With TASK on r²SCAN geometries, we obtain for Ga-doped 3C-SiC (F-43m) with 6.25% of the C sites substituted (3.0×10²¹ cm⁻³) (periodically repeated neutral dopants, lattice constants fixed at the undoped r2SCAN values, no SOC) (remark: not checked against measurements; its carriers are neither clearly free nor bound; the valence band edge is ill-defined) a calculated mean energy of the minority-spin Ga p level in the gap (above the valence band edge) of 0.98 eV, a calculated bottom of the minority-spin Ga p level in the gap (above the valence band edge) of 0.55 eV, a calculated top of the minority-spin Ga p level in the gap (above the valence band edge) of 1.42 eV, a filling of the minority-spin Ga p level in the gap of 83 % and a share on Ga of the minority-spin Ga p level in the gap of 32 %.
With HSE06 on r²SCAN geometries, we obtain for a Ga atom (bonded to 4 O; 3.00 Å from the defect) at interstitial H (charge -1; as H on metal; nearest metals Zn at 1.6 Å, Zn at 1.8 Å, Ga at 3.0 Å, Zn at 3.4 Å and Zn at 3.4 Å) in amorphous InGaZnO4 generated with a cooling rate of 3 K/ps (remark: such values missed their lab check; a learned potential made the glass; usually not the lowest form at this charge; includes a lasting rearrangement of the glass) a gallium-71 quadrupolar coupling C_Q of -20.1 MHz.
Calculations on a shorted capacitor of wurtzite ZnO (0001) between Al(111) electrodes (8 cation planes thick, fcc Al strained to fit the film, single domain, planes counted from the interface that the polarization points away from) with r²SCAN+rVV10 (remark: not checked against measurements; an electrode reconstructed; an interface reacted) yield a polar cation–anion offset (out of plane, cation plane no. 1) of 2.92 angstrom, a polar cation–anion offset (out of plane, cation plane no. 2) of 0.63 angstrom, a polar cation–anion offset (out of plane, cation plane no. 3) of 0.63 angstrom, a polar cation–anion offset (out of plane, cation plane no. 4) of 0.63 angstrom, a polar cation–anion offset (out of plane, cation plane no. 5) of 0.63 angstrom and a polar cation–anion offset (out of plane, cation plane no. 6) of 0.62 angstrom.
With TASK on r²SCAN geometries, we obtain for β-phase Ga2O3 (C2/m) doped on Ga sites to Zr/(Zr + Ga) = 2.5 at.% (9.5×10²⁰ Zr atoms/cm³) (periodic neutral impurity centers, 6 O in the first coordination shell, pristine r2SCAN lattice vectors, non-SOC calculation) (remark: not checked against measurements) a VBM energy of the doped crystal relative to the pristine VBM, after alignment at the host cores of -0.041 eV, a VBM spectral weight of 96 %, a zirconium character of the valence band edge of 0.0 %, a CBM energy of the doped crystal relative to the pristine CBM, after alignment at the host cores of 0.015 eV, a spectral weight PKm(k) of the conduction band edge state of 97 % and a Zr contribution to the conduction band minimum of 0.5 %.
Calculations on Cr3Si-type triniobium aluminide with GGA-PBEsol (remark: not checked against measurements; the phonons aren't converged; the lattice has imaginary phonons at 295 K in one or more functionals) yield a ρ₀λ product (constant mean free path approximation) of 7.62 ×10⁻¹⁶ Ω m².
Calculations on Al at the coincidence interface of Ru(0001) with bcc Ta(110) (one solute atom per 0.76 nm², matched at 6:5 surface cells, rotated by 19.5°, Ta strained by 0.2% and -1.8%) with r²SCAN (remark: this method missed its lab check; an idealized interface, with no sites tried inside the Ta; the conductor would break within itself first) yield a Rice-Wang ΔW_sep per solute, solute retained on the cleaved Ru surface (< 0 embrittling) of -0.76 eV and a change in ideal work of separation per area, solute remaining on the Ru surface of -0.16 J/m^2.
Calculations on Si,C-codoped wurtzite AlN with 8.33% of the cation sites occupied by Si and 8.33% of the anion sites by C (zero pressure, one Al44Si4C4N44 SQS) with HSE06 (remark: the same calculation in r2SCAN+rVV10 missed its lab check) yield a square of the thickness-mode electromechanical coupling factor kt of 7.0 %.
With harmonic transition-state theory on r²SCAN+rVV10//rev-vdW-DF2, we obtain for CCCO* dissociation into C2* and CO* on Ru(10-15) (remark: the same calculation in rev-vdW-DF2 missed its lab check on barriers) a log10(k1/s⁻¹), forward step, T = 200 °C of 11.1, a log10(k1/s⁻¹), forward step, T = 300 °C of 11.5, a log10(k1/s⁻¹), forward step, T = 400 °C of 11.7 and a log10 of the reverse reaction rate per site in s⁻¹ at unit coverages and 300 °C of 0.7.
Calculations on an In atom (bonded to 4 O; 3.55 Å from the defect) at interstitial H (charge -1; as H on metal; nearest metals In at 1.8 Å, In at 2.0 Å, In at 2.4 Å, In at 3.2 Å and In at 3.6 Å) in amorphous In-Ga-Zn oxide (In:Ga:Zn = 4:1:1) with HSE06 on r²SCAN geometries (remark: such values missed their lab check, which had only other elements; a learned potential made the glass; the structure isn't a minimum in HSE06; usually not the lowest form at this charge; includes a lasting rearrangement of the glass) yield a ¹¹⁵In nuclear quadrupole coupling constant (C_Q) of -280 MHz.
Calculations on an O atom (bonded to 2 In and 1 Ga at 1.84 to 2.18 Å) (the lower in coupling of 2 such) in amorphous indium-gallium oxide (1:1 In:Ga) (quenched sample no. 3, free of defects) with r²SCAN (remark: such values missed their lab check; a learned potential made the glass) yield a ¹⁷O quadrupole coupling constant (C_Q) of 4.60 MHz and a η (EFG) of 0.55.
Calculations on the isolated neutral Sr–Bi diatomic system (lowest electronic state found, relative to the separated-atom limit) with scalar-relativistic PBE0 (remark: not checked against measurements; lacks spin-orbit coupling, which matters here) yield a V(r = 1.8 Å) of 15.26 eV, a V(r = 2 Å) of 7.201 eV, a V(r = 2.2 Å) of 3.039 eV, a V(r = 2.4 Å) of 0.996 eV, a V(r = 2.6 Å) of -0.171 eV and a V(r = 2.8 Å) of -0.762 eV.
Calculations on P21/c monoclinic HfO2 with 6.25% Al and 3.12% Si cation-site substitution and 1.56% compensating O-site vacancies (zero pressure, one Hf29Al2SiO63 SQS) with r²SCAN+rVV10 yield an effective coordination of Al atoms of 5.3, an average bond length of Al of 1.930 angstrom, an effective coordination of Hf atoms of 6.4, an average bond length of Hf of 2.111 angstrom, an effective coordination of Si atoms of 4.0 and an average bond length of Si of 1.674 angstrom.